Computed values

hexagonal Ti4TeSe3 in P-6m2 was studied in SevenNet-0 (machine-learned potential), where its bulk modulus K equals 86 GPa.
Within PET-OMat-S (machine-learned potential), tetragonal Fe2Co2Pt3 intermetallic in I4mm is found to have a bulk modulus K of 192 GPa.
Within PET-OMAD-S (machine-learned potential), ZrMoO4F2 in Pmmm is found to have a bulk modulus K of 141 GPa.
Rb2WCl6 in Fm-3m (on the lattice of Cs2WCl6) was studied in DFT-PBE, where its bulk modulus K equals 5 GPa.